## one P atom on free-standing monolayer H-phase WS2 with the closest cross-face pair of S vacancies
HSE06-D3(BJ) on r2SCAN+rVV10 geometries results
remark: r2SCAN+rVV10 missed the one such barrier measured; bonds of the sheet break open; partly strain, at r2SCAN+rVV10's lattice constant
transition-state energy ETS for penetration (isolated-atom reference): -2.64 eV
relative energy of the penetration transition state, pristine-sheet adatom reference: -1.96 eV